At the r²SCAN+rVV10 level, the reaction C4H12NOSi* + H2 → C4H13NOSi + H* at a full inhibitor layer of bis(dimethylamino)dimethylsilane (bound by SiMe2(NMe2)2 + H* → SiC4H12N* + C2H7N; 1.8 per nm²) on amorphous Al2O3 with 7.2 OH per nm² (1.11 nm² cell) (remark: this method missed its lab check on layers' densities and losses; an unconfirmed saddle; one patch of a glass that a learned potential made; the slab has a lower form) shows a surface reaction barrier starting from the adsorbed state of 1.91 eV and a TS energy relative to separated reactants of 1.80 eV.
At the RPBE//r²SCAN+rVV10 level, the etch step (*Si)(*SiH)2SiH + HF(g) + H2O(g) → (*SiH)2SiHF + *SiH + H2O(g) (HF breaking the Si-Si back bond, with H2O as the proton's relay) on Si(110) surface with each topmost Si atom bonded to one H atom (1.25 nm² supercell) (remark: r2SCAN+rVV10 missed its lab check on barriers; a higher saddle may lie on the way; the saddle covers only part of the step) shows an E_act (adsorbed reactants → TS) of 2.10 eV, a barrier height relative to the separated reactants of 1.83 eV and an E_a,rev (from adsorbed products) of 2.18 eV.
At the r²SCAN+rVV10 level, the reaction O-SiH(NMe2)2* + H2O → O-SiH(NMe2)(OH)* + HNMe2 (co-reactant's ligand exchange; following O-H* + SiH(NMe2)3 → O-SiH(NMe2)2* + HNMe2; the grafted Si is bonded to one O of the surface) on α-cristobalite SiO2(101) with 4.9 single Si-OH groups per nm² (surface cell area 1.63 nm²) (remark: this method missed its lab check on barriers; a higher saddle may lie on the way) shows a barrier height referenced to the adsorbed state of 0.84 eV and a transition state energy with respect to the isolated reactants of 0.04 eV.
At the RPBE//r²SCAN+rVV10 level, the reaction SiH4(g) + Cl* → H* + SiH3Cl(g) (exchange with a surface group; the two bonds swap partners) at a surface Si atom on Cl-covered Si(001)-2×1, with one Ge atom just under the site (surface cell area 2.36 nm²) (remark: not checked against measurements) shows a barrier height referenced to the adsorbed state of 2.06 eV, a transition state energy with respect to the isolated reactants of 2.14 eV and an E_a,rev (from adsorbed products) of 1.28 eV.
At the ωB97M-V//r²SCAN+rVV10 level, the reaction O-H* + MoOF4 → O-MoOF3* + HF on a-HfO2 slab with 6.7 surface OH per nm² (1.19 nm² surface unit cell) (remark: r2SCAN+rVV10 missed its lab check on barriers; includes a rearrangement of the surface; one patch of a glass that a learned potential made; the adsorbed molecule has a nearly broken bond; the products lie above the transition state; the saddle covers only part of the step) shows a surface reaction barrier starting from the adsorbed state of 1.02 eV.
According to ωB97M-V//r²SCAN+rVV10 with a CCSD(T) cluster correction, the reaction AlCH3(g) + H* → AlH(CH3)* (insertion in a surface bond) at a surface Si atom on 4H-SiC(0001) covered with H (surface cell area 0.98 nm²) (remark: not checked against measurements) has a barrier height referenced to the adsorbed state of 0.70 eV, a transition state energy with respect to the isolated reactants of 0.46 eV, a reverse barrier height with respect to an intermediate of 1.74 eV and an energetic span of the reaction path (largest rise from any state to a later one) of 0.70 eV.
At the r²SCAN+rVV10 level, the etch step (*N)2(*NH)SiCl + H2O(g) → (*N)2SiCl(OH)···*NH2 (H2O adding across the Si-N back bond (to *NH)) on β-Si3N4(0001) with 6.0 NH2 and 6.0 NH per nm² (1.50 nm² cell) (remark: this method missed its lab check on barriers) shows an E_act (adsorbed reactants → TS) of 1.78 eV and a barrier height relative to the separated reactants of 1.34 eV.
At the optB88-vdW//r²SCAN+rVV10 level, the reaction FC6H4NH2 → C6H5FN* + H* (by N-H scission) on bare Ru(0001) surface (1.01 nm² surface unit cell) (remark: r2SCAN+rVV10 missed its lab check on barriers) shows a surface reaction barrier starting from the adsorbed state of 1.00 eV and a TS energy relative to separated reactants of -1.62 eV.
According to optB88-vdW//r²SCAN+rVV10, the reaction ZrCl4 → ZrCl3* + Cl* on clean (100) surface of TiN (1.16 nm² surface unit cell) (remark: r2SCAN+rVV10 missed its lab check on barriers) has a surface reaction barrier starting from the adsorbed state of 1.39 eV and a TS energy relative to separated reactants of -2.15 eV.
At the rev-vdW-DF2//r²SCAN+rVV10 level, the reaction O-H* + MoO2Cl2 → O-MoO2Cl* + HCl (first ligand exchange) on GaN(0001), with OH on three in four of the top Ga atoms and H2O on the rest (surface cell area 1.05 nm²) (remark: r2SCAN+rVV10 missed its lab check on barriers; a higher saddle may lie on the way; a lower path may exist; other bonds change too; the polar slab has an unscreened field) shows a barrier height referenced to the adsorbed state of 1.57 eV, a transition state energy with respect to the isolated reactants of 0.64 eV, an E_a,rev (from adsorbed products) of 1.04 eV and an effective energy barrier including the desorption step (largest climb from any state to any later state) of 1.57 eV.
At the rev-vdW-DF2//r²SCAN+rVV10 level, the etch step CH3F(g) → CH3 (on 3 Mo) + F (on 3 Mo) (CH3F breaking its C-F bond) on bare Mo(110) (1.12 nm² cell) (remark: not checked against measurements; its electronic state is in doubt) shows an E(TS) − E(adsorbed state) of 0.76 eV and an effective barrier, defined as the largest rise from any state to a later state of 0.76 eV.
According to RPBE//r²SCAN+rVV10, the reaction butanal → C4H7O* + H* (by C-H scission) on bare W(110) surface (1.13 nm² surface unit cell) (remark: r2SCAN+rVV10 missed its lab check on barriers) has a surface reaction barrier starting from the adsorbed state of 0.49 eV and a TS energy relative to separated reactants of -0.57 eV.